orthorhombic AgAlO2; r²SCAN+rVV10, averaged at 300 K; average hole effective mass 3.25 m_0
ordered Ge0.5Si0.5As [P2/m]; r²SCAN, without spin-orbit coupling, averaged at 300 K, over all directions; average hole effective mass 0.45 m_0
LuCl3 [R-3c]; r²SCAN, averaged at 300 K, over all directions; average hole effective mass 2.17 m_0
ordered Mg0.25Zn0.75O [Pmn21]; r²SCAN, averaged at 300 K, over all directions; average hole effective mass 2.63 m_0
ZrNb2WO4(AsO4)4 [P4]; r²SCAN+rVV10, without spin-orbit coupling, averaged at 300 K, over all directions; average hole effective mass 0.62 m_0
Na2SnS3 [C2/m]; r²SCAN+rVV10, averaged at 300 K; average hole effective mass 1.21 m_0
KAgGaAlO4 [P21]; r²SCAN+rVV10, averaged at 300 K; average hole effective mass 6.29 m_0
Ge4CO6 [F-43m]; r²SCAN, without spin-orbit coupling, averaged at 300 K, over all directions; average hole effective mass 12.89 m_0
MgZn7Se8 [F-43m]; r²SCAN, averaged at 300 K, over all directions; average hole effective mass 0.71 m_0
KTl3Cu4O4 [C2]; r²SCAN+U, without spin-orbit coupling, averaged at 300 K, over all directions; average hole effective mass 2.15 m_0
Ca2OBr2 [Ibam]; r²SCAN, averaged at 300 K, over all directions; average hole effective mass 2.35 m_0
ordered Ga0.5Al0.5SiAs [P63mc]; r²SCAN+rVV10, without spin-orbit coupling, averaged at 300 K, over all directions; average hole effective mass 0.60 m_0
Tl2WO4 [Pnma]; r²SCAN, without spin-orbit coupling, averaged at 300 K, over all directions; average hole effective mass 2.58 m_0
LiGa2SbTe2 [I-4m2]; r²SCAN+rVV10, without spin-orbit coupling, averaged at 300 K, over all directions; average hole effective mass 0.49 m_0
NH4GeBO4 [Pna21]; r²SCAN, averaged at 300 K, over all directions; average hole effective mass 11.02 m_0
ordered CdSe0.25S0.75 [I-42m]; r²SCAN, averaged at 300 K, over all directions; average hole effective mass 0.87 m_0